At the rev-vdW-DF2 level, N(CH3)2 loss from surface-bound Hf(N(CH3)2), with both fragments remaining adsorbed, on Hf/N-terminated HfN(100) (remark: this method puts whole depositions too far uphill; the program warned about an electronic state) shows a ΔE_rxn (species adsorbed separately) of 0.92 eV. According to transition-state theory on r²SCAN+rVV10 (no better than guessing on published processes), the initial uptake of bis(tert-butylimido)bis(dimethylamido)molybdenum after the inhibitor (dimethylamino)trimethylsilane (100 Pa; a full layer wherever it stays) on pristine Mo(110) compared to a-SiO2 with a surface OH density of 4.1 per nm² (precursor at 10 Pa) (remark: this method missed its lab check on sticking probabilities; first steps on ideal surfaces, not a film's selectivity; one patch of a glass that a learned potential made; the limits are for a further step that takes 1 s or no time; the slab has a lower form; this approach missed its lab check on selectivity; uptake on Mo(110) may be too low; uptake on SiO2 is rough) has a lower limit of log10 r_uptake(Mo(110)) − log10 r_uptake(SiO2) at 250 °C of 13.2 and an upper limit of the log10 uptake-rate ratio Mo(110)/SiO2 at 250 °C of 15.6. According to r²SCAN+rVV10//rev-vdW-DF2, the reaction Ta(NH)Cl2* → Ta(HCl)NCl* on N-terminated ε-TaN(10-11) (remark: this method puts whole depositions too far uphill) has a ΔE_rxn (species adsorbed separately) of 2.54 eV. According to r²SCAN+rVV10, the reaction [C5H7O2]* + Ru(dmbd)(CO)3 → [C5H7O2]Ru(dmbd)(CO)2* + CO (Ru(dmbd)(CO)3 = tricarbonyl(2,3-dimethylbutadiene)ruthenium) at a full inhibitor layer of acetylacetone (enol) (bound by Hacac + NH2* → C5H7O2* + NH3; 3.4 per nm²) on a-Si3N4 with 4.3 NH2/nm² and 4.3 NH/nm² (1.16 nm² cell) (remark: not checked against measurements; an unconfirmed saddle; its edge-sharing tetrahedra may be unusually reactive; one patch of a glass that a learned potential made; the slab has a lower form) has a TS energy relative to separated reactants of 1.01 eV and an activation barrier from the adsorbed state of 1.60 eV. At the r2SCAN level, an O atom (bonded to 2 Ga and 1 Zn; 3.66 Å from the defect) at interstitial H (charge +1; as a hydroxyl; nearest metals Ga at 2.4 Å, Zn at 2.6 Å, Zn at 2.8 Å, Ga at 2.8 Å and In at 3.0 Å) in amorphous In-Ga-Zn-O (In:Ga:Zn = 1:1:2) (remark: not checked against measurements; a learned potential made the glass; without the cell's charged background, about 0.2 eV higher per unit of positive charge; with the core hole its sign may differ) shows an initial-state O 1s core-level shift (CLS) from the mean O binding energy in the defect-free film of -0.22 eV and a defect-induced initial-state shift in the O 1s binding energy of the same atom of 0.08 eV. At the r²SCAN+rVV10 level, the reaction OH* + CF3COOH → O2CCF3* + H2O (surface group's replacement) on hydroxylated m-HfO2(-111) with 2.3 terminal and 2.3 bridging OH groups per nm² (1.31 nm² cell) (remark: not checked against measurements) shows a reaction energy from separated reactants to separated products of -0.94 eV, an energy of the separated products relative to the separated reactants, at the best site found of -1.24 eV, a reaction energy from separated reactants to adsorbed products, before desorption of -2.21 eV and an E_des of the gaseous product of 1.27 eV. At the PBEsol level, Si substituting for Mo at the coincidence interface of tetragonal MoSi2(110) with N-terminated TiN(111) (one antisite atom per 0.71 nm², matched at 4:9 surface cells, rotated by 0.1°, TiN strained by 0.9% and 0.6%) (remark: the same calculation in r2SCAN missed its lab check; an idealized interface, with no sites tried inside the TiN; the fracture surfaces are metastable) shows a Rice–Wang ΔW_sep per antisite atom, antisite on the TiN fracture surface (negative = embrittling) of -2.84 eV. According to detailed balance with unit sticking on r²SCAN+rVV10//rev-vdW-DF2, HI adsorbed on the (010) surface of ScSi with mixed Sc/Si termination (lattice parameters c < a < b) (remark: the same calculation in rev-vdW-DF2 missed its lab check on binding energies) has a log10 k_des(200 °C) in s⁻¹ of 7.8, a log10 k_des(300 °C) in s⁻¹ of 9.0 and a log10 k_des(400 °C) in s⁻¹ of 9.8. At the r²SCAN with HSE06 band edges level, interstitial W in zinc-blende GeSi (space group F-43m) (with the pure elements as reservoirs) (remark: a lower state may be missing; not checked against measurements) shows a formation energy (EF = Eg/2) of 3.88 eV and a favored charge state for the Fermi level at the gap center of 0.00 e. According to PBEsol, wurtzite AlN with B on 4.17% of the cation sites ((0001) film at -2% biaxial strain, one quasi-random Al46B2N48 cell, lowest unconstrained path found for polarization reversal in 48 formula units) (remark: not checked against measurements) has a polarization switching barrier of 92.8 meV per formula unit. According to PBEsol, diffusion of the pair of substitutional Si and a vacancy on Ti sites along the Σ5 (210)[001] symmetric tilt grain boundary in rock-salt TiN (remark: not checked against measurements; not relaxed in its magnetic state) has a defect segregation energy, E_seg, from the TiN bulk to the boundary (negative for attraction) of -1.09 eV. At the PBE0-D3(BJ) level, gaseous ScCl2(NEt2) shows a dipole moment of 4.54 D, an energy of the highest occupied molecular orbital of -6.60 eV, a calculated energy difference between the LUMO and the HOMO of 4.84 eV, a zero-point vibrational energy of 368.0 kJ mol⁻¹, a S°(298 K) of 454 J/(mol K) and a calculated harmonic wavenumber of the strongest IR absorption band of 453 cm-1. According to CCSD(T)//PBE0-D3(BJ), the gas-phase reaction ZnCl(OEt) → ZnHCl + MeCHO (remark: not checked against measurements) has a Δ‡H at 298 K (one step) of 140.0 kJ mol⁻¹. At the optB88-vdW//rev-vdW-DF2 level, the reaction Mo(C6H6)2* → Mo(cyclo[CCHCHCHCHCH])(C6H6)* + H* on Si-terminated tetragonal MoSi2(112) (remark: the same calculation in rev-vdW-DF2 missed its lab check; the barrier may be too low, as DFT didn't follow the whole path; no saddle, as the path falls straight to the products) shows a barrier along the proposed path, relative to the adsorbed reactant of 0.52 eV and a peak energy of the proposed reaction pathway with respect to the gaseous reactant of -0.65 eV. According to BEEF-vdW on rev-vdW-DF2 geometries, an ordered monolayer of the thiol C4H10S (R-SH → RS* + ½ H2, R = butyl) on bare W(110) (4.72 molecules per nm², 1 per cell) (remark: this kind of calculation missed its lab check; such changes were mostly too negative) has a change in work function after coating (Δφ) of -1.89 eV. According to r2SCAN, Nb on Ga's site in CuAu-I ordered InGaAs2 (space group P-4m2) (net spin 1 μB at charge +1 and 2 μB at charge 0) (remark: such values missed their lab check) has an emission linewidth at 0 K for hole capture by the 0 charge state of 0.11 eV.